First-principles data

With r2SCAN+rVV10 + harmonic transition-state theory on rescaled r2SCAN geometries and vibrations, we obtain for diffusion of interstitial Ar in tetragonal Ru2Al3 in I4/mmm, No. 139 (fastest in-plane direction within (001), 1 bar Ar, dilute limit, no compound formation) (remark: not checked against measurements; the small cell strains the interstitial, raising its energy; the small cell strains the saddle, raising its energy; a lower path may have been missed) a log10 P (permeability in atoms/m/s, T = 100 °C) of -144.2, a log10 P (permeability in atoms/m/s, T = 400 °C) of -73.3 and a log10 P (permeability in atoms/m/s, T = 800 °C) of -40.4. With PBEsol + harmonic transition-state theory on rescaled r2SCAN geometries and vibrations, we obtain for diffusion of interstitial P in cubic TaC in Fm-3m, No. 225 (ground state P on a C site with the C atom pushed out, 1 bar each of PH3 and H2, dilute limit, no compound formation) (remark: not checked against measurements; the small cell strains the interstitial, raising its energy; the small cell strains the saddle, raising its energy; reaching this path from the most stable site may cost more) a log10 P (permeability in atoms/m/s, T = 100 °C) of -108.4, a log10 P (permeability in atoms/m/s, T = 400 °C) of -49.9 and a log10 P (permeability in atoms/m/s, T = 800 °C) of -22.7. Calculations on diffusion of interstitial N in cubic RuTi in Pm-3m, No. 221 (at 1 bar N2, assuming a dilute solution and no compound formation) with r2SCAN + harmonic transition-state theory (remark: not checked against measurements) yield a log10 P (permeability in atoms/m/s, T = 400 °C) of 4.5 and a log10 P (permeability in atoms/m/s, T = 800 °C) of 9.7. With r2SCAN + harmonic transition-state theory, we obtain for diffusion of interstitial N in cubic NbC in Fm-3m, No. 225 (NH3 and H2 partial pressures of 1 bar each, dilute-solution approximation, compound formation neglected) (remark: not checked against measurements; the defect's cell may have distorted, which slightly raises its energy; the barrier differs much at the rougher settings that chose the path) a log10 P (permeability in atoms/m/s, T = 100 °C) of -48.6, a log10 P (permeability in atoms/m/s, T = 400 °C) of -16.3 and a log10 P (permeability in atoms/m/s, T = 800 °C) of -1.1. Calculations on diffusion of interstitial Cl in orthorhombic ZrSi2 in Cmcm, No. 63 (in its stable configuration Cl displaces Si and occupies its site, along [100], where diffusion is fastest, HCl and H2 partial pressures of 1 bar each, dilute limit assumed, compound formation neglected) with PBEsol + harmonic transition-state theory on rescaled r2SCAN geometries and vibrations (remark: not checked against measurements; one saddle of the network is mostly a move of host atoms, with an assumed prefactor; reaching this path from the most stable site may cost more) yield a log10 P (permeability in atoms/m/s, T = 100 °C) of -63.8, a log10 P (permeability in atoms/m/s, T = 400 °C) of -27.7 and a log10 P (permeability in atoms/m/s, T = 800 °C) of -10.9. Calculations on B migration by the interstitial mechanism in PtAl2 in Fm-3m (at rest B takes a site of Pt and pushes that atom out, under 1 bar each of B2H6 and H2, as if the solution stayed dilute and no compound formed) with PBEsol + harmonic transition-state theory on rescaled r2SCAN geometries and vibrations (remark: not checked against measurements; the lowest interstitial has a host atom off its site, which may take a high barrier to reach; in the undisturbed crystal it would dissolve less, bind to vacancies much more strongly and perhaps move faster; reaching this path from the most stable site may cost more; beyond the dilute limit, so only a formal value) yield a log10 P (permeability in atoms/m/s, T = 800 °C) of 15.7. With PBEsol + harmonic transition-state theory on rescaled r2SCAN geometries and vibrations, we obtain for diffusion of interstitial I in hexagonal TaN in P-62m, No. 189 (parallel to [001], the direction of highest diffusivity, in I2 gas at 1 bar, treated as a dilute solid solution with no compound phases, at equilibrium I replaces one N and pushes it off its site) (remark: not checked against measurements; the small cell strains the interstitial, raising its energy; the small cell strains the saddle, raising its energy; one saddle of the network is mostly a move of host atoms, with an assumed prefactor; a lower path may have been missed) a log10 P (permeability in atoms/m/s, T = 100 °C) of -195.7, a log10 P (permeability in atoms/m/s, T = 400 °C) of -101.1 and a log10 P (permeability in atoms/m/s, T = 800 °C) of -57.2. Calculations on diffusion of interstitial O in hexagonal HfB2 in P6/mmm, No. 191 (fastest direction: [001], at 1 bar H2O and 1 bar H2, dilute limit, compound formation neglected) with r2SCAN+rVV10 + harmonic transition-state theory on rescaled r2SCAN geometries and vibrations (remark: not checked against measurements) yield a log10 P (permeability in atoms/m/s, T = 100 °C) of -48.7, a log10 P (permeability in atoms/m/s, T = 400 °C) of -17.8 and a log10 P (permeability in atoms/m/s, T = 800 °C) of -3.3. With RPBE + harmonic transition-state theory on rescaled r2SCAN geometries and vibrations, we obtain for diffusion of interstitial N in tetragonal WSi2 in I4/mmm, No. 139 (fastest direction, in the (001) plane, at 1 bar N2, assuming a dilute solution and no compound formation) (remark: not checked against measurements) a log10 P (permeability in atoms/m/s, T = 100 °C) of -37.8, a log10 P (permeability in atoms/m/s, T = 400 °C) of -13.1 and a log10 P (permeability in atoms/m/s, T = 800 °C) of -1.7. Calculations on diffusion of interstitial S in cubic Al in Fm-3m, No. 225 (H2S and H2 partial pressures of 1 bar each, dilute-solution approximation, compound formation neglected) with r2SCAN+rVV10 + harmonic transition-state theory on rescaled r2SCAN geometries and vibrations (remark: not checked against measurements; the barrier differs much at the rougher settings that chose the path) yield a log10 P (permeability in atoms/m/s, T = 100 °C) of -14.4, a log10 P (permeability in atoms/m/s, T = 400 °C) of 0.9 and a log10 P (permeability in atoms/m/s, T = 800 °C) of 8.2. Calculations on B migration by the interstitial mechanism in TiAlN2 in I41/amd (on the way B takes a site of N and pushes that atom out, in the fastest direction, within the (001) plane, under 1 bar each of B2H6 and H2, as if the solution stayed dilute and no compound formed) with r2SCAN+rVV10 + harmonic transition-state theory on rescaled r2SCAN geometries and vibrations (remark: not checked against measurements) yield a log10 P (permeability in atoms/m/s, T = 100 °C) of -59.4, a log10 P (permeability in atoms/m/s, T = 400 °C) of -20.9 and a log10 P (permeability in atoms/m/s, T = 800 °C) of -2.8. Calculations on diffusion of interstitial Br in cubic IrAl in Pm-3m, No. 221 (at 1 bar Br2, assuming a dilute solution and no compound formation) with r2SCAN + harmonic transition-state theory (remark: not checked against measurements; the real crystal is probably full of vacancies, unlike this ideal one; the small cell strains the interstitial, raising its energy; the small cell strains the saddle, raising its energy) yield a log10 P (permeability in atoms/m/s, T = 100 °C) of -147.5, a log10 P (permeability in atoms/m/s, T = 400 °C) of -74.1 and a log10 P (permeability in atoms/m/s, T = 800 °C) of -39.9. With RPBE + harmonic transition-state theory on rescaled r2SCAN geometries and vibrations, we obtain for diffusion of interstitial S in cubic AuAl2 in Fm-3m, No. 225 (ground state S on an Au site with the Au atom pushed out, 1 bar each of H2S and H2, dilute limit, no compound formation) (remark: not checked against measurements; the lowest interstitial has a host atom off its site, which may take a high barrier to reach; in the undisturbed crystal it would dissolve less, bind to vacancies more strongly and perhaps move faster) a log10 P (permeability in atoms/m/s, T = 100 °C) of -15.5, a log10 P (permeability in atoms/m/s, T = 400 °C) of 0.8 and a log10 P (permeability in atoms/m/s, T = 800 °C) of 8.5. Calculations on O migration by the interstitial mechanism in Re in P63/mmc (in the fastest direction, along [001], under 1 bar of O2, as if the solution stayed dilute and no compound formed) with RPBE + harmonic transition-state theory on rescaled r2SCAN geometries and vibrations (remark: the same calculation in r2SCAN missed its lab check on diffusivities; reaching this path from the most stable site may cost more) yield a log10 P (permeability in atoms/m/s, T = 100 °C) of -5.1, a log10 P (permeability in atoms/m/s, T = 400 °C) of 5.0 and a log10 P (permeability in atoms/m/s, T = 800 °C) of 9.7. Calculations on diffusion of interstitial C in hexagonal VSi2 in P6222, No. 180 (along the fastest axis, parallel to the (001) plane, CH4 and H2 partial pressures of 1 bar each, dilute-solution approximation, compound formation neglected) with r2SCAN+rVV10 + harmonic transition-state theory on rescaled r2SCAN geometries and vibrations (remark: not checked against measurements; reaching this path from the most stable site may cost more) yield a log10 P (permeability in atoms/m/s, T = 100 °C) of -37.2, a log10 P (permeability in atoms/m/s, T = 400 °C) of -8.5 and a log10 P (permeability in atoms/m/s, T = 800 °C) of 5.1. With r2SCAN+rVV10 + harmonic transition-state theory on rescaled r2SCAN geometries and vibrations, we obtain for diffusion of interstitial N in tetragonal IrO2 in P42/mnm, No. 136 (N on the O sublattice in equilibrium, displaced O ejected, ambient 1 bar of N2, dilute-limit, compound formation neglected) (remark: not checked against measurements) a log10 P (permeability in atoms/m/s, T = 100 °C) of -66.3, a log10 P (permeability in atoms/m/s, T = 400 °C) of -28.6 and a log10 P (permeability in atoms/m/s, T = 800 °C) of -11.0. With RPBE + harmonic transition-state theory on rescaled r2SCAN geometries and vibrations, we obtain for diffusion of interstitial C in trigonal V2N in P-31m, No. 162 (C kicks out N and occupies its site en route, parallel to [001], the direction of fastest transport, in 1 bar CH4 + 1 bar H2, dilute-solution approximation, ignoring compound precipitation) (remark: not checked against measurements; the lowest interstitial has a host atom off its site, which may take a high barrier to reach; in the undisturbed crystal it would dissolve less, bind to vacancies more strongly and perhaps move faster; one saddle of the network is mostly a move of host atoms, with an assumed prefactor; beyond the dilute limit, so only a formal value) a log10 P (permeability in atoms/m/s, T = 800 °C) of 11.1. With r2SCAN + harmonic transition-state theory, we obtain for Ar migration by the interstitial mechanism in Ti5Si3 in P63/mcm (in the fastest direction, along [001], under 1 bar of Ar, as if the solution stayed dilute and no compound formed) (remark: not checked against measurements; one saddle of the network is mostly a move of host atoms, with an assumed prefactor) a log10 P (permeability in atoms/m/s, T = 100 °C) of -81.5, a log10 P (permeability in atoms/m/s, T = 400 °C) of -38.7 and a log10 P (permeability in atoms/m/s, T = 800 °C) of -18.9. With PBEsol + harmonic transition-state theory on rescaled RPBE geometries and vibrations, we obtain for diffusion of interstitial Cl in cubic Fe in Im-3m, No. 229 (ferromagnetic phase, in Cl2 at P = 1 bar, infinite-dilution behavior and no compound precipitation assumed) (remark: not checked against measurements; the small cell strains the interstitial, raising its energy; the small cell strains the saddle, raising its energy) a log10 P (permeability in atoms/m/s, T = 100 °C) of -46.2, a log10 P (permeability in atoms/m/s, T = 400 °C) of -17.8 and a log10 P (permeability in atoms/m/s, T = 800 °C) of -4.5.